Ru$_{2}$CuAl [P4/mmm] | PET-OMat-S (machine-learned potential) | bulk modulus: 202 GPa
Ga3Al3N5P [Pmm2], -1.5% uniaxial strain along [010] | PET-OMat-S (machine-learned potential) | elastic strain energy: 1.900 meV atom⁻¹ | uniaxial normal stress (compression negative): -3.254 GPa
PbCdS$_{2}$ [I$\bar{4}$2d] | DFT-r2SCAN | electron band mass: 0.54 m₀
C$_{14}$H$_{16}$Ag$_{2}$N$_{6}$O$_{8}$ [P$\bar{1}$], at 2 GPa | rVV10 | lowest zone-center optical phonon frequency (negative if imaginary): 43.75 cm-1
TiSSe [C2], C2 order | LAK (remark: doubtful: it includes the strain energy of another functional's geometry) | energy difference ΔE with respect to the I212121 ordered configuration: 1.052 meV atom⁻¹
PtAu$_{4}$Ag$_{4}$ [I4/mmm] | EAM (force field) | elastic stiffness c44: 51.62 GPa | VRH Poisson's ratio: 0.390 | polycrystalline P-wave velocity: 3.530 km s⁻¹ | transverse elastic wave velocity in the polycrystal: 1.502 km s⁻¹ | Debye temperature from elastic constants: 198.7 K
InB4NP4 [R3m] | DFT-HSE06 | theoretical band gap: 0.00 eV
Mg7Zn [P-6m2], +1% uniaxial strain along [1-100] | DFT-HSE06 | mean atomic volume: 21.7 Å3/atom
C8H6P2O2Te4 [P-1], at 1.5 GPa | HSE06+D3(BJ) | DOS within ~0.4 eV of E$_{F}$: 0.072 states/eV per atom
Pb$_{4}$Hf$_{3}$RuO$_{12}$ [P4/mmm] | DFT-r2SCAN | ΔE$_{f}$: -2.38 eV/atom
Mn$_{6}$Fe$_{3}$Co$_{2}$Ni [Cm] | MEAM (force field) | mean atomic volume: 11.8 Å3/atom
Ba$_{2}$AgSbO$_{6}$ [I4/m], -1.2% uniaxial strain along [001] | DFT-HSE06 | a: 5.602 Å | cell length c: 9.193 Å | D$_{calc}$: 6.910 g/cm3 | nearest-neighbor distance averaged over all atoms: 2.139 Å | shortest Ag–X distance (X in the first shell): 2.006 Å | first-shell Ag bond distance (max.): 2.006 Å
wurtzite beryllium telluride [P6$_{3}$mc] | DFT-PBEsol (remark: doubtful) | electron band mass: 0.36 m₀
Ba3SrTa2O9 [P63/m] | DFT-HSE06 | theoretical band gap: 5.78 eV
calcium indate [Fd$\bar{3}$m] | DFT-HSE06 | VRH Poisson's ratio: 0.357 | polycrystalline P-wave velocity: 5.968 km s⁻¹ | transverse elastic wave velocity in the polycrystal: 2.811 km s⁻¹ | Debye temperature from elastic constants: 388.1 K
Y$_{3}$PSb$_{2}$ [P$\bar{3}$m1] | DFT-PBEsol | mean atomic volume: 26.2 Å3/atom